Calculated properties

- mercury(II) molybdate (C2/c): the Bethe-Salpeter equation (on r2SCAN's bands) BSE binding energy of the lowest singlet exciton 0.521 eV, first bright exciton energy above S_1 162 meV, first bright exciton's total oscillator strength 0.33 per nm³, polarization-maximized oscillator strength of the lowest bright excitonic transition 1.0 per nm³, E(S_1) − E(T_1) 248.0 meV
- 3C-aluminum nitride: the Bethe-Salpeter equation (on r2SCAN's bands) BSE binding energy of the lowest singlet exciton 0.219 eV, first bright exciton energy above S_1 0.000 meV, energy of the first non-dark singlet exciton relative to the lowest singlet 0.000 meV [expt.: AlN (P63mc): exciton binding energy = 48 meV]